Compound; Space group; System; Theory; Remark; Result
Rh atom dissolved interstitially in amorphous Sc₂O₃; -; average of the lowest-energy sites of the cells; HSE06 on r2SCAN geometries; "not checked against measurements; a learned potential made the glass"; "(+2/+3) defect level above the top of the valence band 2.16 eV; (+1/+2) defect level above the top of the valence band 2.68 eV; (0/+1) defect level above the top of the valence band 3.57 eV; (−1/0) defect level above the top of the valence band 3.68 eV"
β-Si₃N₄; -; hafnium substituting for silicon neighboring hafnium substituting for silicon, charge 0, atom: Hf with 5 N at 1.98 to 2.65 Å, part of the defect; r²SCAN; -; ground-state q_Bader(Hf) 2.29 e
parallel two-layer GaS with the top layer sliding from BccB to CaaC over an AbbA bottom layer; -; ε_biaxial = +4%, registry given bottom first, anions in caps; r2SCAN+rVV10; "not checked against measurements; the shear stress is rough"; max. interlayer shear stress 335 MPa
CH₃ on the Al/Rh-terminated RhAl(110) surface at an initial Rh adatom coverage of 15.8 nm⁻²; -; lateral cell area: 1.01 nm²; optB88-vdW//rev-vdW-DF2; the same calculation in rev-vdW-DF2 missed its lab check on clean surfaces; "adsorbate binding energy (negative = attractive) -2.26 eV; change in adsorption energy relative to the clean surface (positive = weaker binding) -0.43 eV"
amorphous InGaZnO₄; -; "O atom (bonded to 1 In and 2 Ga; 3.57 Å from the defect) at an O vacancy holding one H (charge -1; as H on metal; the missing O was bonded to 2 In and 2 Zn; nearest metals Zn at 1.8 Å, Zn at 2.0 Å, In at 2.1 Å, In at 2.6 Å and Zn at 3.8 Å)"; r²SCAN; "such values missed their lab check; a learned potential made the glass; it may ionize in a larger cell; metals trap two of the electrons, and in HSE06 such forms are almost never as stable as charge +1"; "¹⁷O quadrupolar coupling constant C_Q 4.90 MHz; ηQ 0.33"
unfunctionalized ZrN(100); -; ordered monolayer of the thiol C12H26S (R-SH → RS* + ½ H2, R = dodecyl), coverage 3.18 molecules nm⁻², 1 per surface cell; rev-vdW-DF2; -; "number of gauche defects in the tails 0 per cell; average number of bonds to the surface 2 per molecule; mean d(S_mol–Zr_surf) 2.75 Å"
third transition state in the aqueous cleavage of the Si-N bond of Si(NH₂)₂(OH)-NH₂ (a cluster model of silicon nitride) by acid hydrolysis with H₃O⁺; -; "3 further explicit waters, etchant at 1 mol/L, associative path; at this point: 2 H transfers"; ωB97M-V/SMD//B3LYP-D4; -; "Si-N WBO (bond to leaving group) 0.39; intrinsic atomic orbital partial charge on the central silicon atom 1.77 e; IAO partial charge of the leaving nitrogen atom -0.77 e"
rutile SnO2; P42/mnm; F on O's site next to N on O's site, charge +1, spin 1/2, about C2v symmetry, nucleus: O with 3 Sn at 2.07 Å, 2.94 Å from the atom with the most spin, mean of 4 alike; DD-PBE0 on HSE06 geometries; -; "¹⁷O isotropic hyperfine coupling constant -0.17 MHz; ¹⁷O dipolar hyperfine coupling T (A∥ = a_iso + 2T) -1.56 MHz; e²qQ/h for ¹⁷O 6.39 MHz; spin-up minus spin-down electron count in the atom's Voronoi cell 0.006 electrons"
fluorinated monoclinic ZrO2(-111), with 18.0 F per nm²; -; "ligand transfer F* + SiCl4 → Cl* + SiFCl3, which hands Cl to a top Zr atom (originally bonded to 5 F and 3 O; already with 1 Cl in place of as many F), 1.33 nm² cell"; ωB97M-V//r2SCAN+rVV10; "r2SCAN+rVV10 missed its lab check on barriers; a higher saddle may lie on the way; the product has a lower form; the starting surface has a lower form; the surface is metastable, as it has a lower form"; largest cumulative energy rise from any state to a later one on the reaction and desorption pathway 1.69 eV
reaction Ni(iPr-amd)2* → Ni(iPr-amd)* + iPr-amd* on Al-terminated NiAl(100); -; iPr-amd: N,N'-diisopropylacetamidinate; r2SCAN+rVV10//rev-vdW-DF2; "this method puts whole depositions too far uphill; an adsorbed state has a lower form, perhaps behind a barrier"; reaction energy with each species adsorbed separately -6.16 eV
SiH₃SiH₂ adsorbed on Ru(0001) already carrying 11.8 F adatoms per square nanometre; -; lateral cell area: 1.02 nm²; rev-vdW-DF2; "this method missed its lab check on clean surfaces; an adsorbed state may be short-lived; an adsorbate has partly split"; change in adsorption energy relative to the clean surface (positive = weaker binding) 3.16 eV
bare (111)-oriented palladium surface; -; "C atom (bonded to 3 H and Si; one of 3 alike) of intact adsorbed SiMe3(NMe2), θ = 0.95 nm⁻²"; r2SCAN on r2SCAN+rVV10 geometries; -; "ground-state partial charge on C from Bader analysis -0.79 e; Q_Bader of C (final state, incl. core-hole charge) -1.46 e; adsorbate Bader electron gain in the core-hole state (overstates charge transfer) 0.38; initial-state C 1s CLS range over like atoms (max − min) 0.10 eV"
Si–Si bond scission by OH⁻ in water for the silicon model cluster Si(SiH₃)F₂–SiH₃; -; with 1 more explicit water and 1 M etchant, adduct-forming associative path; DLPNO-CCSD(T)/CBS//B3LYP-D4 plus ωB97M-V/SMD solvation; "this method missed its lab check; the change with temperature is unreliable; with so few waters the barrier may be far off"; base-10 logarithm of the per-bond Eyring rate in s⁻¹ at 80 °C and an etchant concentration of 1 mol L⁻¹ 7.3
Al₂SbAs; P4̄m2; boron substituting for arsenic, ordered alloy, chemical potentials referenced to the elemental phases; HSE; not checked against measurements; "defect formation energy with EF halfway between the VBM and CBM 3.25 eV; defect charge state q (EF at midgap) -2 e; formation energy (charge 0, Fermi level at VBM) 3.83 eV; formation energy (charge -1, Fermi level at VBM) 4.09 eV; formation energy (charge -2, Fermi level at VBM) 4.59 eV"
the first transition state in the aqueous cleavage of the Ti-O bond of Ti(OH)3-OTi(OH)3 (a cluster model of TiO2) by oxalic acid; -; "3 further explicit waters, etchant at 1 mol/L, a path on which the metal first binds the new group; at this point: Ti-O forms"; B3LYP-D4/C-PCM; -; "length of the Ti–O bond to the leaving group 1.837 Å; imaginary frequency (absolute value) 48 cm⁻¹; length of the forming Ti–O bond 2.958 Å; angle θ between the incipient bond and the bond to the leaving group (LG) 77 degrees"
Al(CH₃)₃Cl* → Al(CH₃)₃* + Cl* on the Al-terminated θ-CuAl₂(001) surface; -; -; harmonic transition-state theory on rev-vdW-DF2; this method missed its lab check on barriers; "log₁₀ of the forward rate constant kf (s⁻¹) at 200 °C 7.0; log₁₀ of the forward rate constant kf (s⁻¹) at 300 °C 7.7; log₁₀ of the forward rate constant kf (s⁻¹) at 400 °C 8.2; log10 of the reverse rate constant in s⁻¹ at 300 °C, per site at unit coverages 6.1"
Ta; Im3̄m; S interstitial at the 1/2⟨111⟩ edge dislocation, b = 1/2⟨111⟩, line direction ⟨112⟩, slip plane (110), defect spacing of 8.0 Å along the line; GGA-PBEsol; the same calculation in r2SCAN missed its lab check; binding energy to the dislocation (positive = attractive) 1.57 eV
B- and P-doped silica glass with B:P:Si = 3:2:14 (simulated as Si₂₈B₆P₄O₇₅); -; reaction B-O + H2S → B-SH + H-O of one molecule with one B-O bond, lowest located in a site search for this bond type; r2SCAN on r2SCAN+rVV10 geometries; "the same calculation in r2SCAN+rVV10 missed its lab check on reaction energies; the glass is a bond-switching model"; energy change on reaction, starting from the free gas and the gas-free glass (negative when favoured) 0.22 eV
unfunctionalized AlN(101̄0); -; ordered monolayer of the amine C6H7N (R-NH2 → RNH2*, R = phenyl), coverage 2.59 molecules nm⁻², 2 per surface cell; rev-vdW-DF2; "this kind of calculation missed its lab check; such tilts were far too large; protons moved, so the layer isn't quite the equation's product"; average chain tilt angle with respect to the surface normal 66 degrees
gaseous WH(CH3S)Cp2; -; -; ωB97X-D3(BJ); -; dipole moment 3.98 D
gas-phase ligand exchange TaCp(CO)4 + AlCl3 → TaCl(CO)4 + AlCpCl2; -; -; ωB97X-D3(BJ); -; "S(TS) − ΣS(isolated starting reactants) at 298 K and 1 bar for step 1 of 2 on the singlet path -194.0 J/(mol K); zero-point part of the activation enthalpy with respect to the separated reactants in step 1 of the 2-step singlet mechanism 0.5 kJ/mol"
acetylacetone (enol) adsorbed on bare rutile GeO2(110); -; coverage 0.93 per nm², intact; rev-vdW-DF2//r2SCAN+rVV10; "depends on the slab's thickness; at best metastable, as a reacted form is lower in r2SCAN+rVV10"; electronic adsorption energy ΔE_ads, exothermic negative -1.48 eV
Os2Al3; I4/mmm; free-standing 0.63 nm diameter [100] nanowire, 7 atoms per repeat, as Al4Os3; RPBE on rescaled r2SCAN geometries; functionals differ widely on its moments; N(EF) 0.933 states/(eV atom)
ferroelectric orthorhombic HfO₂; -; iridium substituting for hafnium, dopant-favourable growth limit, (Δμ_Ir, Δμ_Hf) = (-0.66, -9.15) eV with respect to the elements; r2SCAN with HSE06 band edges; "an unsure finite-size correction; not checked against measurements"; formation energy (charge -5, Fermi level at VBM) 22.11 eV
gaseous MgCpCl; -; name: chloro(cyclopentadienyl)magnesium; ωB97X-D3(BJ); -; E_ZPE 2.335 eV
initially bare TiN(100), with N replaced by O at 2.8 per nm²; -; recoil ejection of TiO2 from the surface, 16.18 eV recoil along the outward surface normal applied to TiO₂ as a unit, bridging ligands included, 3 Ti-N and 8 O-Ti surface bonds, Ti 0.22 Å beneath the topmost atom, 0.71 nm² supercell, T = 0 K, single MD trajectory; r2SCAN molecular dynamics; -; "vertical displacement of TiO₂ at 8.63 fs 0.530 Å; vertical displacement of TiO₂ at 17.86 fs 1.05 Å; vertical displacement of TiO₂ at 27.6 fs 1.54 Å; vertical displacement of TiO₂ at 40.03 fs 2.07 Å; vertical displacement of TiO₂ at 53.67 fs 2.56 Å; vertical displacement of TiO₂ at 69.93 fs 3.06 Å"
CaF2; Fm-3m; Na on Ca's site next to O on F's site, charge +2, Cs symmetry, atom: the defect's O, with 3 F and 1 Na as neighbours; r²SCAN; "the structure may be metastable in r2SCAN; the structure changed as it relaxed"; "Einstein frequency along the stiffest axis (all other atoms fixed) 679 cm⁻¹; single-atom vibrational frequency along the axis of intermediate stiffness with all other atoms frozen 440 cm⁻¹; single-atom vibrational frequency in the softest direction with all other atoms frozen 352 cm⁻¹"
silicon (100) surface in the 2×1 reconstruction with one fluorine atom at each end of every dimer; -; "etch step (*O)(*Si)(*SiF)SiF + F2(g) → (*O)(*Si)SiF2 + *SiF2 (F2 breaking the Si-Si dimer bond; O inserted in one of its back bonds), 1.18 nm² slab model"; RPBE//r2SCAN+rVV10; not checked against measurements; reaction energy from separated reactants to product -7.66 eV
amorphous oxide of Ga and Zn in the atomic ratio 2:1; -; "Zn atom (neighbours O at 1.95, 1.97, 2.06 and 2.12 Å; nearest metal Ga at 2.84 Å; 3.94 Å from the defect) at an O vacancy (charge +2; the missing O was bonded to 3 Ga; nearest metals Ga at 2.5 Å, Ga at 3.3 Å, Zn at 3.3 Å, Zn at 3.4 Å and Ga at 3.5 Å)"; HSE06 on r2SCAN geometries; "such values missed their lab check; a learned potential made the glass; includes a lasting rearrangement of the glass"; "electric quadrupole interaction constant C_Q(⁶⁷Zn) -21.4 MHz; ηQ 0.82"
amorphous InGaZnO_x (In/Ga/Zn molar ratio 1/1/2); -; "O atom (neighbours Zn at 1.87 Å (which has 3 O), Zn at 2.06 Å (4 O), In at 2.23 Å (5 O), In at 2.30 Å (5 O); 3.11 Å from the defect) at an O vacancy (charge +2; the missing O was bonded to 2 In and 2 Zn; nearest metals Zn at 2.3 Å, In at 2.3 Å, In at 2.4 Å, Zn at 2.9 Å and Zn at 3.2 Å)"; LAK on r2SCAN geometries; "such values missed their lab check; a learned potential made the glass; includes a lasting rearrangement of the glass"; "¹⁷O quadrupolar coupling constant C_Q -2.39 MHz; ηQ 0.47"
gas-phase silylation Ir(EtCp)(CO)2 + SiH4 → Ir(SiH3)(CO)2 + EtCpH; -; EtCpH: 1-ethylcyclopentadiene; transition-state theory with Eckart tunneling on ωB97M-V//ωB97X-D3(BJ); not checked against measurements; "log10 rate constant (cm3 molecule-1 s-1, 100 °C, high-P limit) -31.2; log10 rate constant (cm3 molecule-1 s-1, 200 °C, high-P limit) -27.5; log10 rate constant (cm3 molecule-1 s-1, 300 °C, high-P limit) -25.1; log10 rate constant (cm3 molecule-1 s-1, 400 °C, high-P limit) -23.3"
a bilayer of SnSSe (S-Sn-Se from the bottom) on GaSe in AbbA CbA stacking; -; sites lettered from the bottom, anions in capitals, strained to a common lattice; r2SCAN+rVV10; not checked against measurements; "total energy relative to the AbbA BaC-stacked bilayer -2.07 meV per unit cell; vertical separation between the closest atomic planes of neighboring layers 3.117 Å; out-of-plane potential difference (top minus bottom, in vacuum) 213.7 mV; frequency of the shearing vibration between rigid layers 16.0 cm⁻¹; wavenumber of the rigid-layer breathing mode 26.1 cm⁻¹; interlayer charge transfer (electrons moved from the lower to the upper layer) 2.89 ×10¹² cm⁻²"